1. wurtzite GaN (P63mc), Fe on Ga's site next to interstitial H, charge +1, spin 5/2, about C3v symmetry, nucleus: Ga with 4 N at 1.94 to 1.95 Å, 3.32 Å from the atom with the most spin, mean of 6 alike: hybrid DFT (HSE06) (remark: the isotropic part lacks core polarization) ⁶⁹Ga A-tensor eigenvalue of least magnitude 6.73 MHz, gallium-69 hyperfine parameter along the principal axis of second-strongest coupling 7.25 MHz, ⁶⁹Ga principal hyperfine coupling constant (largest in magnitude) 10.9 MHz